Within DFT (PBEsol), the (11-20) surface of MgZnPI in P3m1 (6.4 Å thick film) is found to have a mean distance to the nearest neighbour of 2.402 Å, a distance between the film's outermost nuclei of 4.713 Å and a shortest distance between two atoms of 2.188 Å.